DFT results

An O atom (neighbours Zn at 1.98 Å (which has 4 O), In at 2.08 Å (5 O), In at 2.14 Å (6 O); 3.71 Å from the defect) at an O vacancy holding one H (charge 0; as H on metal; the missing O was bonded to 3 Ga; nearest metals Ga at 1.8 Å, Ga at 2.0 Å, Ga at 2.3 Å, In at 2.9 Å and Zn at 3.1 Å) in non-crystalline In–Ga–Zn oxide with [In]:[Ga]:[Zn] = 1:4:1 was studied in HSE06 on r²SCAN geometries (remark: a learned potential made the glass; the structure isn't a minimum in HSE06; this form is never the stable one in HSE06), where its s-like net spin within the atom's PAW radius equals 0.007 electrons and its spin-up minus spin-down p occupancy of the atom's PAW sphere equals 0.072 electrons. A Zn atom (neighbours O at 1.94, 1.97, 2.02 and 2.06 Å; H at 1.81 Å; nearest metal Ga at 2.85 Å; 1.81 Å from the defect) at interstitial H (charge 0; as H on metal; nearest metals Zn at 1.8 Å, Zn at 1.9 Å, Ga at 2.5 Å, Zn at 2.8 Å and Ga at 3.2 Å) in melt-quenched amorphous InGaZnO4 (quench rate 3 K/ps) was studied in r2SCAN meta-GGA (remark: a learned potential made the glass; the structure isn't a minimum in HSE06; this form is never the stable one in HSE06), where its s-like net spin within the atom's PAW radius equals -0.015 electrons, its spin-up minus spin-down p occupancy of the atom's PAW sphere equals -0.006 electrons and its d contribution to the atomic spin moment inside the PAW sphere equals 0.080 electrons. An H atom (neighbours Zn at 1.76 Å (which has 4 O); nearest O at 2.22 and 2.44 Å) with the most spin in its sphere at interstitial H (charge 0; as H on metal; nearest metals Zn at 1.8 Å, Ga at 2.6 Å, Ga at 2.7 Å, Ga at 2.8 Å and Ga at 2.9 Å) in Ga-Zn-O in the amorphous phase (Ga:Zn at. ratio 1:1) was studied in HSE06 on r²SCAN geometries (remark: a learned potential made the glass; this form is never the stable one in HSE06), where its s-like net spin within the atom's PAW radius equals 0.299 electrons. Within r2SCAN meta-GGA, an O atom (neighbours Ga at 1.85 Å (which has 4 O), Ga at 1.87 Å (4 O), Zn at 1.94 Å (4 O); 5.59 Å from the defect) at an O vacancy holding one H (charge 0; as H on metal; the missing O was bonded to 2 Ga and 2 Zn; nearest metals Zn at 1.7 Å, Ga at 2.1 Å, Zn at 2.4 Å, Ga at 2.5 Å and Ga at 3.5 Å) in amorphous Ga-Zn oxide (Ga:Zn = 2:1) (remark: a learned potential made the glass; this form is never the stable one in HSE06) is found to have a s-like net spin within the atom's PAW radius of 0.011 electrons and a spin-up minus spin-down p occupancy of the atom's PAW sphere of 0.053 electrons. A Zn atom (neighbours O at 1.97, 1.98, 2.03 and 2.11 Å; nearest metal Zn at 2.90 Å; 3.22 Å from the defect) at interstitial H (charge 0; as H on metal; nearest metals Zn at 1.8 Å, Zn at 1.8 Å, In at 3.0 Å, In at 3.1 Å and Zn at 3.2 Å) in In-Zn-O in the amorphous phase (In:Zn at. ratio 1:2) was studied in HSE06 on r²SCAN geometries (remark: a learned potential made the glass; the structure isn't a minimum in HSE06; this form is never the stable one in HSE06), where its s-like net spin within the atom's PAW radius equals -0.001 electrons, its spin-up minus spin-down p occupancy of the atom's PAW sphere equals -0.001 electrons and its d contribution to the atomic spin moment inside the PAW sphere equals 0.002 electrons. An In atom (neighbours O at 2.08, 2.14, 2.23, 2.26, 2.27 and 2.36 Å; nearest metal Zn at 2.99 Å; 5.22 Å from the defect) at an O vacancy holding one H (charge 0; as H on metal; the missing O was bonded to 1 Ga and 2 Zn; nearest metals Ga at 1.8 Å, Zn at 2.1 Å, Zn at 2.7 Å, Zn at 2.8 Å and Zn at 3.7 Å) in amorphous In-Ga-Zn oxide (In:Ga:Zn = 1:1:2) was studied in LAK on r²SCAN geometries (remark: a learned potential made the glass; it may ionize in a larger cell; this form is never the stable one in HSE06), where its s-like net spin within the atom's PAW radius equals 0.003 electrons, its spin-up minus spin-down p occupancy of the atom's PAW sphere equals 0.001 electrons and its d contribution to the atomic spin moment inside the PAW sphere equals 0.001 electrons. An H atom (neighbours Ga at 1.61 Å (which has 3 O), Zn at 1.85 Å (4 O); nearest O at 2.41 and 2.73 Å) at an O vacancy holding one H (charge 0; as H on metal; the missing O was bonded to 2 Ga and 1 Zn; nearest metals Ga at 1.6 Å, Ga at 1.8 Å, Zn at 2.2 Å, Ga at 2.9 Å and Ga at 3.1 Å) in Ga-Zn-O in the amorphous phase (Ga:Zn at. ratio 5:1) was studied in r2SCAN meta-GGA (remark: a learned potential made the glass; it may ionize in a larger cell; this form is never the stable one in HSE06), where its s-like net spin within the atom's PAW radius equals 0.052 electrons. Within r2SCAN meta-GGA, a Ga atom (neighbours O at 1.85, 1.87 and 1.89 Å; nearest metal In at 2.91 Å; 1.8 Å from the defect) with the most spin in its sphere at an O vacancy (charge +1; the missing O was bonded to 1 In and 2 Ga; nearest metals Ga at 1.8 Å, Ga at 2.0 Å, In at 2.3 Å, In at 3.3 Å and Ga at 3.5 Å) in In-Ga-O in the amorphous phase (In:Ga at. ratio 1:2) (remark: a learned potential made the glass; it may ionize in a larger cell; this form is never the stable one in HSE06) is found to have a s-like net spin within the atom's PAW radius of 0.124 electrons, a spin-up minus spin-down p occupancy of the atom's PAW sphere of 0.095 electrons and a d contribution to the atomic spin moment inside the PAW sphere of 0.000 electrons. Within r2SCAN meta-GGA, a Zn atom (neighbours O at 1.95, 1.98, 2.00 and 2.01 Å; H at 1.79 Å; nearest metal Ga at 2.84 Å; 1.79 Å from the defect) at interstitial H (charge 0; as H on metal; nearest metals Zn at 1.8 Å, In at 2.0 Å, In at 2.7 Å, Zn at 2.9 Å and Zn at 3.6 Å) in non-crystalline In–Ga–Zn oxide with [In]:[Ga]:[Zn] = 5:1:3 (remark: a learned potential made the glass; the structure isn't a minimum in HSE06; this form is never the stable one in HSE06) is found to have a s-like net spin within the atom's PAW radius of -0.012 electrons, a spin-up minus spin-down p occupancy of the atom's PAW sphere of -0.007 electrons and a d contribution to the atomic spin moment inside the PAW sphere of 0.081 electrons. A Ga atom (neighbours O at 1.78, 1.80, 1.91 and 1.93 Å; nearest metal Ga at 2.95 Å; 4.72 Å from the defect) at an O vacancy (charge +1; the missing O was bonded to 1 In and 2 Ga; nearest metals Ga at 1.7 Å, In at 2.1 Å, Ga at 2.6 Å, Ga at 2.6 Å and Ga at 3.4 Å) in non-crystalline In–Ga–Zn oxide with [In]:[Ga]:[Zn] = 2:3:1 was studied in LAK on r²SCAN geometries (remark: a learned potential made the glass; this form is never the stable one in HSE06), where its s-like net spin within the atom's PAW radius equals 0.004 electrons, its spin-up minus spin-down p occupancy of the atom's PAW sphere equals 0.004 electrons and its d contribution to the atomic spin moment inside the PAW sphere equals 0.001 electrons. Within LAK on r²SCAN geometries, a Ga atom (neighbours O at 1.85, 1.86, 1.89 and 1.90 Å; nearest metal Zn at 2.79 Å; 2.99 Å from the defect) at interstitial H (charge 0; as H on metal; nearest metals Zn at 1.8 Å, Ga at 2.5 Å, Ga at 2.9 Å, Ga at 3.0 Å and Ga at 3.1 Å) in non-crystalline In–Ga–Zn oxide with [In]:[Ga]:[Zn] = 1:2:1 (remark: a learned potential made the glass; this form is never the stable one in HSE06) is found to have a s-like net spin within the atom's PAW radius of -0.001 electrons, a spin-up minus spin-down p occupancy of the atom's PAW sphere of -0.001 electrons and a d contribution to the atomic spin moment inside the PAW sphere of 0.000 electrons. Within HSE06 on r²SCAN geometries, an H atom (neighbours Zn at 1.74 Å (which has 4 O), Zn at 1.76 Å (4 O); nearest O at 2.30 and 2.36 Å) with the most spin in its sphere at interstitial H (charge 0; as H on metal; nearest metals Zn at 1.7 Å, Zn at 1.8 Å, In at 3.0 Å, In at 3.1 Å and Zn at 3.2 Å) in amorphous In-Zn oxide (In:Zn = 1:1) (remark: a learned potential made the glass; the structure isn't a minimum in HSE06; this form is never the stable one in HSE06) is found to have a s-like net spin within the atom's PAW radius of 0.210 electrons. An O atom (neighbours Zn at 1.92 Å (which has 3 O), Zn at 1.98 Å (4 O), Zn at 2.02 Å (4 O), In at 2.20 Å (6 O); 3.52 Å from the defect) at an O vacancy (charge +1; the missing O was bonded to 4 Zn; nearest metals Zn at 2.0 Å, Zn at 2.1 Å, Zn at 2.2 Å, Zn at 3.2 Å and Zn at 3.3 Å) in amorphous In-Ga-Zn oxide (In:Ga:Zn = 1:1:4) was studied in r2SCAN meta-GGA (remark: a learned potential made the glass; this form is never the stable one in HSE06), where its s-like net spin within the atom's PAW radius equals 0.003 electrons and its spin-up minus spin-down p occupancy of the atom's PAW sphere equals 0.027 electrons. An In atom (neighbours O at 2.10, 2.12, 2.15, 2.17, 2.25 and 2.32 Å; nearest metal Ga at 2.91 Å; 5.04 Å from the defect) at an O vacancy (charge +1; the missing O was bonded to 1 In, 1 Ga and 1 Zn; nearest metals Zn at 1.7 Å, Ga at 1.9 Å, In at 2.6 Å, Ga at 3.0 Å and Ga at 3.0 Å) in non-crystalline In–Ga–Zn oxide with [In]:[Ga]:[Zn] = 1:3:2 was studied in LAK on r²SCAN geometries (remark: a learned potential made the glass; this form is never the stable one in HSE06), where its s-like net spin within the atom's PAW radius equals 0.002 electrons, its spin-up minus spin-down p occupancy of the atom's PAW sphere equals 0.002 electrons and its d contribution to the atomic spin moment inside the PAW sphere equals 0.001 electrons. Within r2SCAN meta-GGA, a Ga atom (neighbours O at 1.81, 1.85 and 1.91 Å; nearest metal In at 3.09 Å; 2.0 Å from the defect) with the most spin in its sphere at an O vacancy (charge +1; the missing O was bonded to 2 In and 1 Ga; nearest metals Ga at 2.0 Å, In at 2.3 Å, In at 2.7 Å, Zn at 3.6 Å and Ga at 3.8 Å) in non-crystalline In–Ga–Zn oxide with [In]:[Ga]:[Zn] = 10:1:1 (remark: a learned potential made the glass; this form is never the stable one in HSE06) is found to have a s-like net spin within the atom's PAW radius of 0.091 electrons, a spin-up minus spin-down p occupancy of the atom's PAW sphere of 0.097 electrons and a d contribution to the atomic spin moment inside the PAW sphere of 0.007 electrons. An O atom (neighbours Ga at 1.83 Å (which has 4 O), Ga at 1.87 Å (5 O), Ga at 2.21 Å (5 O); 2.31 Å from the defect) at interstitial H (charge 0; as unbonded H; nearest metals Ga at 2.4 Å, Ga at 2.4 Å, Ga at 2.5 Å, Ga at 2.7 Å and Ga at 3.0 Å) in amorphous Ga2O3 was studied in r2SCAN meta-GGA (remark: a learned potential made the glass; this form is never the stable one in HSE06), where its s-like net spin within the atom's PAW radius equals 0.004 electrons and its spin-up minus spin-down p occupancy of the atom's PAW sphere equals 0.057 electrons. An O atom (neighbours Ga at 1.85 Å (which has 3 O), Zn at 1.97 Å (4 O), Zn at 2.03 Å (4 O), Zn at 2.04 Å (4 O); 2.83 Å from the defect) at an O vacancy (charge +1; the missing O was bonded to 1 Ga and 2 Zn; nearest metals Ga at 1.7 Å, Zn at 1.9 Å, Zn at 2.0 Å, Ga at 3.1 Å and Zn at 3.2 Å) in Ga-Zn-O in the amorphous phase (Ga:Zn at. ratio 1:5) was studied in LAK on r²SCAN geometries (remark: a learned potential made the glass; this form is never the stable one in HSE06), where its s-like net spin within the atom's PAW radius equals 0.005 electrons and its spin-up minus spin-down p occupancy of the atom's PAW sphere equals 0.051 electrons. An O atom (neighbours Zn at 2.02 Å (which has 4 O), Zn at 2.11 Å (3 O), In at 2.21 Å (5 O), In at 2.29 Å (5 O); 2.33 Å from the defect) at an O vacancy (charge +1; the missing O was bonded to 1 In and 3 Zn; nearest metals Zn at 1.7 Å, Zn at 2.3 Å, Zn at 2.4 Å, In at 2.6 Å and Zn at 3.3 Å) in In-Zn-O in the amorphous phase (In:Zn at. ratio 1:5) was studied in HSE06 on r²SCAN geometries (remark: a learned potential made the glass; this form is never the stable one in HSE06), where its s-like net spin within the atom's PAW radius equals 0.010 electrons and its spin-up minus spin-down p occupancy of the atom's PAW sphere equals 0.085 electrons. An In atom (neighbours O at 2.14, 2.15, 2.18, 2.22 and 2.48 Å; nearest metal Zn at 2.90 Å; 5.97 Å from the defect) at an O vacancy holding one H (charge 0; as H on metal; the missing O was bonded to 3 In and 1 Zn; nearest metals Zn at 1.6 Å, In at 2.1 Å, In at 2.2 Å, In at 3.6 Å and In at 3.6 Å) in non-crystalline In–Ga–Zn oxide with [In]:[Ga]:[Zn] = 4:1:1 was studied in r2SCAN meta-GGA (remark: a learned potential made the glass; this form is never the stable one in HSE06), where its s-like net spin within the atom's PAW radius equals 0.016 electrons, its spin-up minus spin-down p occupancy of the atom's PAW sphere equals 0.021 electrons and its d contribution to the atomic spin moment inside the PAW sphere equals 0.011 electrons. An H atom (neighbours Ga at 2.18 Å (which has 4 O); nearest O at 2.31 and 2.44 Å) with the most spin in its sphere at interstitial H (charge 0; as H on metal; nearest metals Ga at 2.2 Å, In at 2.8 Å, Ga at 2.8 Å, Ga at 3.0 Å and Ga at 3.1 Å) in In-Ga-O in the amorphous phase (In:Ga at. ratio 1:5) was studied in r2SCAN meta-GGA (remark: a learned potential made the glass; the structure isn't a minimum in HSE06; this form is never the stable one in HSE06), where its s-like net spin within the atom's PAW radius equals 0.337 electrons. A Ga atom (neighbours O at 1.88, 1.88 and 1.92 Å; H at 1.66 Å; nearest metal In at 2.96 Å; 1.66 Å from the defect) at an O vacancy holding one H (charge 0; as H on metal; the missing O was bonded to 2 In, 1 Ga and 1 Zn; nearest metals Ga at 1.9 Å, In at 2.4 Å, Zn at 2.5 Å, In at 2.6 Å and In at 3.6 Å) in non-crystalline In–Ga–Zn oxide with [In]:[Ga]:[Zn] = 3:2:1 was studied in r2SCAN meta-GGA (remark: a learned potential made the glass; it may ionize in a larger cell; this form is never the stable one in HSE06), where its s-like net spin within the atom's PAW radius equals -0.004 electrons, its spin-up minus spin-down p occupancy of the atom's PAW sphere equals 0.013 electrons and its d contribution to the atomic spin moment inside the PAW sphere equals 0.015 electrons. Within LAK on r²SCAN geometries, an H atom (neighbours Zn at 1.75 Å (which has 3 O), Zn at 1.89 Å (3 O); nearest O at 2.49 and 2.60 Å; H at 1.96 Å) with the most spin in its sphere at an O vacancy holding two H (charge +1; as two H on metals; the missing O was bonded to 4 Zn; nearest metals Zn at 1.8 Å, Zn at 1.9 Å, Zn at 1.9 Å, Zn at 2.1 Å and Ga at 3.5 Å) in non-crystalline In–Ga–Zn oxide with [In]:[Ga]:[Zn] = 5:1:6 (remark: a learned potential made the glass; the structure isn't a minimum in HSE06; this form is never the stable one in HSE06) is found to have a s-like net spin within the atom's PAW radius of 0.177 electrons. An O atom (neighbours Ga at 1.85 Å (which has 3 O), Ga at 1.86 Å (4 O), Zn at 2.08 Å (4 O); 2.98 Å from the defect) at an O vacancy (charge +1; the missing O was bonded to 2 Ga and 2 Zn; nearest metals Ga at 1.9 Å, Zn at 2.4 Å, Zn at 2.4 Å, Ga at 2.7 Å and Ga at 3.5 Å) in non-crystalline In–Ga–Zn oxide with [In]:[Ga]:[Zn] = 1:3:6 was studied in r2SCAN meta-GGA (remark: a learned potential made the glass; this form is never the stable one in HSE06), where its s-like net spin within the atom's PAW radius equals 0.006 electrons and its spin-up minus spin-down p occupancy of the atom's PAW sphere equals 0.059 electrons. An O atom (neighbours Zn at 2.07 Å (which has 4 O), In at 2.16 Å (4 O), In at 2.21 Å (6 O), In at 2.24 Å (6 O); 3.97 Å from the defect) at an O vacancy holding one H (charge 0; as H on metal; the missing O was bonded to 3 In and 1 Zn; nearest metals In at 1.8 Å, Zn at 2.1 Å, In at 2.2 Å, In at 2.4 Å and Ga at 3.3 Å) in amorphous In-Ga-Zn oxide (In:Ga:Zn = 2:1:1) was studied in LAK on r²SCAN geometries (remark: a learned potential made the glass; it may ionize in a larger cell; this form is never the stable one in HSE06), where its s-like net spin within the atom's PAW radius equals 0.003 electrons and its spin-up minus spin-down p occupancy of the atom's PAW sphere equals 0.035 electrons. A Zn atom (neighbours O at 1.95, 1.95, 1.97 and 2.02 Å; nearest metal Zn at 2.77 Å; 4.14 Å from the defect) at an O vacancy (charge +1; the missing O was bonded to 1 Ga and 2 Zn; nearest metals Ga at 1.7 Å, Zn at 1.9 Å, Zn at 2.3 Å, Ga at 3.0 Å and Ga at 3.5 Å) in Ga-Zn-O in the amorphous phase (Ga:Zn at. ratio 1:2) was studied in r2SCAN meta-GGA (remark: a learned potential made the glass; this form is never the stable one in HSE06), where its s-like net spin within the atom's PAW radius equals 0.001 electrons, its spin-up minus spin-down p occupancy of the atom's PAW sphere equals 0.000 electrons and its d contribution to the atomic spin moment inside the PAW sphere equals 0.002 electrons. An O atom (neighbours Zn at 1.97 Å (which has 4 O), Zn at 2.03 Å (5 O), In at 2.16 Å (6 O), In at 2.17 Å (6 O); 2.36 Å from the defect) at interstitial H (charge 0; as H on metal; nearest metals Zn at 1.8 Å, Zn at 1.9 Å, Zn at 2.4 Å, In at 2.6 Å and In at 2.9 Å) in amorphous In-Zn oxide (In:Zn = 2:1) was studied in HSE06 on r²SCAN geometries (remark: a learned potential made the glass; the structure isn't a minimum in HSE06; this form is never the stable one in HSE06), where its s-like net spin within the atom's PAW radius equals 0.003 electrons and its spin-up minus spin-down p occupancy of the atom's PAW sphere equals 0.069 electrons.